gas-phase dissociative electron attachment e⁻ + nacnac → CH3NCCHC(CH3)NCH3⁻ + CH3, parent molecule: the neutral radical of the N,N'-dimethyl-2,4-pentanediiminato ligand; B2GP-PLYP-D3(BJ)//ωB97X-D3(BJ) (remark: not checked against measurements; spin-contaminated); 0 K thermochemical threshold energy: 1.40 eV
gas-phase dissociative ionization e⁻ + ZnMeEt → ZnMe⁺ + C2H5 + 2 e⁻; r²SCAN-D4//ωB97X-D3(BJ) (remark: not checked against measurements); 0 K thermochemical threshold energy: 10.08 eV
the gas-phase dissociative ionization e⁻ + MgF(OH) → Mg(OH)⁺ + F + 2 e⁻; CCSD(T)//ωB97X-D3(BJ) (remark: not checked against measurements); 0 K thermochemical threshold energy: 13.48 eV
dissociation of an isolated MoH2F molecule into MoH2 and F⁻ upon capture of a free electron; PBE0-D3(BJ)//ωB97X-D3(BJ) (remark: not checked against measurements); 0 K thermochemical threshold energy: 1.84 eV
the gas-phase dissociative electron attachment e⁻ + WF4(NH2) → WF4⁻ + NH2; r²SCAN-D4//ωB97X-D3(BJ) (remark: not checked against measurements); 0 K thermochemical threshold energy: 1.76 eV
gas-phase ion-pair formation e⁻ + Nb(NtBu)(OH)3 → Nb(OH)3⁻ + NtBu⁺ (rearranged) + e⁻; B2GP-PLYP-D3(BJ)//ωB97X-D3(BJ) (remark: not checked against measurements; spin-contaminated); 0 K thermochemical threshold energy: 11.75 eV
dissociative electron attachment to gas-phase AsO2I yielding AsO2⁻ + I; r²SCAN-D4//ωB97X-D3(BJ) (remark: not checked against measurements); 0 K thermochemical threshold energy: -1.74 eV
the gas-phase dissociative ionization e⁻ + CoCl(CO)3 → CoCl(CO)2⁺ + CO + 2 e⁻; PBE0-D3(BJ)//ωB97X-D3(BJ) (remark: not checked against measurements; a ground state's spin is unsure); 0 K thermochemical threshold energy: 9.61 eV